crystal & space group & case & theory & remark & lowest stable charge state [e] \\
\hline
MgSe₄Zn₃ & P-43m & Pdᵢ, ordered phase of the alloy & hybrid DFT (HSE06) & a lower state may be missing; this method missed its lab check & 0.00 \\
AlGa₃P₄ & P-43m & Ag_Al, ordered phase of the alloy & DD-RSH-CAM & - & -2 \\
rhombohedral bismuth(III) telluride & - & Niᵢ & r2SCAN+rVV10 with HSE06 band edges & a lower state may be missing; this method missed its lab check & 0.00 \\
luzonite AlAs₄Ga₃ & - & Pt_Al, ordered phase of the alloy & r2SCAN with HSE06 band edges & - & -2 \\
Ge₄SSe₃ & P-1 & Pt_Ge, ordered alloy, Wyckoff position 2i with 1 S and 2 Se neighbors at an average distance of 2.53 Å & DD-RSH-CAM & - & -2 \\
zinc-blende gallium antimonide & - & Rh_Ga & hybrid DFT (HSE06) & - & -1 \\
rhombohedral YOF & R-3m & Er on Y's site & hybrid DFT (HSE06) & a charge may not be stable; the carriers may be the host's own; a further charge may be stable & -2 \\
Al₇BN₈ & Cm & Ir_B, ordered phase of the alloy & hybrid DFT (HSE06) & a charge may not be stable; the carriers may be the host's own & -4 \\
Al₈As₇Sb & F-43m & Au_Al, ordered alloy, 16e site, first shell of 3 As and 1 Sb atoms, mean neighbour distance 2.49 Å & hybrid DFT (HSE06) & a charge may not be stable & -2 \\
zinc-blende ZnTe & - & Mnᵢ & hybrid DFT (HSE06) & a lower state may be missing; the guest may have taken a host atom's site; this method missed its lab check & 0.00 \\
Al₇N₈Sc & Cm & Pt_Al, ordered compound, not a random alloy, Wyckoff site 2a, 4 × N at d_avg = 1.91 Å & DD-RSH-CAM & - & -3 \\
monoclinic arsenic(III) selenide & P2₁/c & Ca_As, 4e site, 3-fold Se coordination, ⟨d⟩ = 2.42 Å & hybrid DFT (HSE06) & not checked against measurements & -1 \\